GeSi15 (Amm2); GGA-PBEsol; lattice constant a: 7.713 Å; lattice constant b: 7.713 Å; lattice constant c: 10.88 Å